{"formula": "MgO₆Sr₂W", "sg": "P4/mbm, tetragonal", "xc": "r2SCAN", "volume [A^3/atom]": 13}
{"formula": "K2AgFeF6", "sg": "Fm-3m", "xc": "PBE", "remark": "not the ground state", "volume [A^3/atom]": 17}
{"formula": "Mn2PAs", "sg": "Pmn21", "case": "+3% biaxial strain in the (001) plane", "xc": "MACE-MPA-0 (machine-learned potential)", "volume [A^3/atom]": 14}
{"formula": "CaMgH4", "sg": "P21/m", "case": "-2.25% biaxial strain in the (010) plane", "xc": "PET-OMat-S (machine-learned potential)", "volume [A^3/atom]": 10}
{"formula": "PbZrO2Se", "sg": "P4/mmm", "xc": "SevenNet-l3i5 (machine-learned potential)", "volume [A^3/atom]": 19}
{"formula": "Al₂Co", "sg": "P3̄m1, trigonal", "xc": "r2SCAN", "volume [A^3/atom]": 13}
{"formula": "TiSnS4", "sg": "I-4", "case": "-3% uniaxial strain along [001]", "xc": "PBEsol", "volume [A^3/atom]": 25}
{"formula": "ordered InP₀.₅As₀.₅", "sg": "Ima2, orthorhombic", "xc": "PET-OMAD-S (machine-learned potential)", "volume [A^3/atom]": 27}
{"formula": "HgMg₂O₅Zn₂", "sg": "R3m, rhombohedral", "xc": "PW91", "volume [A^3/atom]": 13}
{"formula": "BeGeS₃", "sg": "R3m, rhombohedral", "case": "-0.8% isotropic strain within the (0001) plane", "xc": "LDA", "volume [A^3/atom]": 17}
{"formula": "GeNiPdSi", "sg": "Pm, monoclinic", "xc": "PBE", "volume [A^3/atom]": 15}
{"formula": "Sc2GeSi", "sg": "Amm2", "xc": "PBE", "volume [A^3/atom]": 19}